First-principles data

compound & space group & case & method & E_vac − E_F [eV] \\
\hline
EuRu2As2 & I4/mmm & (101) surface, 11.6 Å film & r2SCAN meta-GGA & 4.6 \\
Ti2NbB4 & Immm & (100) surface, 7.6 Å film & v2-sregTM & 4.0 \\